With RPBE//rev-vdW-DF2, we obtain for the reaction CH2CC* → CH2* + C2* on Si-terminated MnP-type RhSi(011) (axes b < a < c) (remark: not checked against measurements) a surface reaction energy ΔE, each adsorbate in its own cell of 0.67 eV.